transition-state theory on optB88-vdW//r2SCAN+rVV10 run on bare (110) face of molybdenum, reaction [C4H9S]* + MoF6 → F* + [C4H9S]MoF5* at a full inhibitor layer of butanethiol (bound by BuSH → C4H9S* + ½ H2; 5.9 per nm²), 1.54 nm² supercell, gas pressure 10 Pa (remark: not checked against measurements; each molecule is taken to wait as the bound ion; from a constrained structure, not a true saddle; the adsorbed precursor is ionized, so this holds only at about one per cell; the product can fall back, so it assumes a further step that takes 1 s; the top may be a constrained point on the way into the layer; with estimated vibrations) finished: log10 of the site-normalized net reaction rate in s⁻¹ at 250 °C, with competing channels neglected = -6.5, log10 of the site-normalized net reaction rate in s⁻¹ at 400 °C, with competing channels neglected = -6.5, log10 of the site-normalized net reaction rate in s⁻¹ at 550 °C, with competing channels neglected = -7.5
transition-state theory on ωB97M-V//r2SCAN+rVV10 run on 4H-SiC(0001), with one H on each top Si atom, reaction Si-H* + HfCp(NMe2)3 → Si-Hf(C5H5)(NMe2)2* + HNMe2 (HfCp(NMe2)3 = (cyclopentadienyl)tris(dimethylamido)hafnium), 0.98 nm² cell, gas at 10 Pa (remark: r2SCAN+rVV10 missed its lab check on sticking probabilities; from a constrained structure, not a true saddle; on the hexagonally stacked one of this polytype's two terraces; with estimated vibrations) finished: log10 of the site-normalized net reaction rate in s⁻¹ at 150 °C, with competing channels neglected = -17.8, log10 of the site-normalized net reaction rate in s⁻¹ at 250 °C, with competing channels neglected = -15.2, log10 of the site-normalized net reaction rate in s⁻¹ at 350 °C, with competing channels neglected = -13.5, log10 of the site-normalized net reaction rate in s⁻¹ at 450 °C, with competing channels neglected = -12.1